DD-r2SCAN gives F<sub>O</sub>–H<sub>i</sub> in monoclinic HfO<sub>2</sub> (on O bonded to 3 Hf at 2.08 Å on average, magnetization 0 μB per cell at charge +2 and 1 μB per cell at charge +1) (remark: one charge is never the lowest (negative U); the pair isn't bound at some charges; such values missed their lab check) a vertical absorption energy for exciting an electron from the defect at charge +1 to the conduction band of 1.87 eV. HISS gives a Vac<sub>O</sub> center in corundum (Al<sub>2</sub>O<sub>3</sub>) (spin-polarized, total moment 0 μB at charge state 0 and 1 μB at charge state -1) (remark: one charge is never the lowest (negative U); such values missed their lab check) a vertical absorption energy for exciting an electron from the defect at charge -1 to the conduction band of 2.78 eV and a vertical emission energy for recombination of a valence band hole with the defect in charge state -1 of 6.66 eV. DD-r2SCAN gives vanadium (V, which isn't a vacancy) on In's site in bixbyite In2O3 [Ia-3] (on the In site with 6 O neighbours at a mean 2.19 Å, net spin 1 μB at charge +1 and 2 μB at charge 0) (remark: such values missed their lab check) a vertical absorption energy for exciting an electron from the defect at charge 0 to the conduction band of 2.12 eV. r2SCAN meta-GGA predicts that H<sub>i</sub>–O<sub>i</sub> in beta-Si<sub>3</sub>N<sub>4</sub> (μ<sub>tot</sub>(q = -2) = 1 μB, μ<sub>tot</sub>(q = -3) = 0 μB, q = -3 in a metastable atomic configuration) (remark: one charge is never the lowest (negative U); the pair isn't bound at some charges; one charge would lose its carrier to a band; such energies were too low in their lab check) has a vertical absorption energy for exciting an electron from the defect at charge -3 to the conduction band of 1.87 eV and a vertical emission energy for recombination of a valence band hole with the defect in charge state -3 of 3.12 eV. HSE06 hybrid DFT gives Al<sub>Si</sub>–Au<sub>Si</sub> in diamond cubic Si [Fd-3m, #227] (spin-polarized, total moment 1 μB at charge state -1 and 0 μB at charge state -2) (remark: such energies were too low in their lab check) a vertical absorption energy for exciting an electron from the defect at charge -2 to the conduction band of 0.27 eV, a vertical emission energy for recombination of a valence band hole with the defect in charge state -2 of 0.87 eV and a vertical excitation energy from the VBM to the defect level, initial charge state -1 of 1.14 eV. HSE06 hybrid DFT predicts that Ge on Ga's site next to interstitial H in wurtzite GaN [P63mc] (net spin 0 μB at charge +2 and 1 μB at charge +1, in a metastable form at charge +2) (remark: one charge is never the lowest (negative U); the pair isn't bound at some charges; such energies were too low in their lab check) has a vertical absorption energy for exciting an electron from the defect at charge +1 to the conduction band of 2.24 eV and a vertical emission energy for recombination of a valence band hole with the defect in charge state +1 of 0.97 eV. HSE06 hybrid DFT predicts that interstitial H next to interstitial O in InGaZnO4 [P2/m] (with its cations ordered, net spin 1 μB at charge 0 and 0 μB at charge -1) (remark: one charge is never the lowest (negative U); such energies were too low in their lab check) has a vertical absorption energy for exciting an electron from the defect at charge -1 to the conduction band of 2.63 eV and a vertical emission energy for recombination of a valence band hole with the defect in charge state -1 of 0.39 eV. DD-r2SCAN gives a C<sub>i</sub> center in monoclinic Ga<sub>2</sub>O<sub>3</sub> (μ<sub>tot</sub>(q = +3) = 1 μB, μ<sub>tot</sub>(q = +2) = 0 μB, q = +3 in a metastable atomic configuration) (remark: one charge is never the lowest (negative U); the host also self-traps holes; such values missed their lab check) a vertical excitation energy from the VBM to the defect level, initial charge state +3 of 4.18 eV. r2SCAN meta-GGA gives a N<sub>i</sub> center in alpha-quartz SiO<sub>2</sub> [P3<sub>2</sub>21, #154] (μ<sub>tot</sub>(q = -2) = 1 μB, μ<sub>tot</sub>(q = -3) = 0 μB, q = -3 in a metastable atomic configuration) (remark: one charge is never the lowest (negative U); an unsure charge correction; such energies were too low in their lab check) a vertical absorption energy for exciting an electron from the defect at charge -3 to the conduction band of 2.79 eV and a vertical emission energy for recombination of a valence band hole with the defect in charge state -3 of 3.82 eV. HISS predicts that a S<sub>Si</sub> center in 4H-SiC (at the k site of Si, total magnetic moment 1 μ_B for q = -1 and 0 μ_B for q = -2) (remark: such values missed their lab check) has a vertical absorption energy for exciting an electron from the defect at charge -2 to the conduction band of 0.75 eV and a vertical emission energy for recombination of a valence band hole with the defect in charge state -2 of 2.93 eV. DD-r2SCAN predicts that a Hg<sub>Zr</sub> center in monoclinic ZrO<sub>2</sub> (spin-polarized, total moment 0 μB at charge state +2 and 1 μB at charge state +1) (remark: the host also self-traps holes; such values missed their lab check) has a vertical excitation energy from the VBM to the defect level, initial charge state +2 of 2.08 eV. HSE06 hybrid DFT predicts that a Cu<sub>Hf</sub> center in ordered Hf<sub>0.5</sub>Zr<sub>0.5</sub>O<sub>2</sub> [Pc, #7] (spin-polarized, total moment 4 μB at charge state +1 and 3 μB at charge state 0) (remark: one charge is never the lowest (negative U); the same atoms are lower as another defect; the spin is unsure; the host also self-traps holes; such energies were too low in their lab check) has a vertical excitation energy from the VBM to the defect level, initial charge state +1 of 1.43 eV.